Mg2Hg2Se2TeS (Pm); r2SCAN; hole effective mass m$_h$* harmonically averaged over directions: 0.195 m_0
ScInGa$_2$O$_6$ (R3, no. 146); PBEsol (remark: doubtful); hole effective mass m$_h$* harmonically averaged over directions: 1.905 m_0
Ge$_4$S$_2$TeSe (Cm, no. 8); LDA; hole effective mass m$_h$* harmonically averaged over directions: 1.188 m_0
Sb4S3Se3 (Pmn21), sheet, 1 layer; PBE+D3(BJ); hole effective mass m$_h$* harmonically averaged over directions: 0.405 m_0
YCl$_3$ (C2/m, no. 12), ultrathin sheet, 2 layers; LDA (remark: doubtful); hole effective mass m$_h$* harmonically averaged over directions: 2.735 m_0
BiSbSeTe$_2$ (Pm, no. 6), ultrathin sheet, 2 layers; r2SCAN (remark: doubtful); hole effective mass m$_h$* harmonically averaged over directions: 1.865 m_0
ordered InSe$_{0.5}$S$_{0.5}$ (Cm, no. 8), ultrathin sheet, 1 layer; vdW-DF-cx (remark: doubtful); hole effective mass m$_h$* harmonically averaged over directions: 3.697 m_0
Ga$_4$AlAs$_2$P$_2$Sb (Cm, no. 8); PBEsol; hole effective mass m$_h$* harmonically averaged over directions: 0.157 m_0; enthalpy of mixing ΔH$_{mix}$ from the Cm end members Ga$_4$AlAs$_4$Sb and Ga$_4$AlP$_4$Sb: 1.457 meV/atom